Simulation summary

compound  case  functional  remark  Mo-H bond distance [angstrom]  Mo-Mo bond length (min) [angstrom]  largest bond length d(Mo–Mo) [angstrom]  length of the Mo-P bond to the adsorbed species [angstrom]
pristine Mo(110)  surface Mo atom (bonded to H and 10 Mo, and to P of the adsorbate; level with the adsorbate-free surface's top heavy atom; one of 3 alike) beside reacted PH3 (split into P (on Mo) and 3 × H (on Mo)), adsorbate coverage of 0.89 per nm²  r2SCAN+rVV10  other products may be lower  2.01  2.68  3.29  2.37